Calculated properties

formula, space group, method, lowest ω_opt(Γ) (< 0 if imaginary) [cm⁻¹]
trigonal AgBr2Rb, "P-3m1, No. 164", SevenNet-l3i5 (machine-learned potential), 25.66